crystal & symmetry & theory & calculated band gap [eV] \\
\hline
Ba$_{3}$In$_{2}$Ir$_{2}$O$_{12}$Sr$_{3}$ & R32, rhombohedral & HSE06 & 2.60 \\